{"compound": "tetragonal ordered Hf0.5Zr0.5Ir2Zn", "space_group": "P4/mmm", "method": "r2SCAN+SOC", "remark": "doubtful", "density of states within about 0.4 eV of the Fermi energy [states/eV per atom]": 0.174}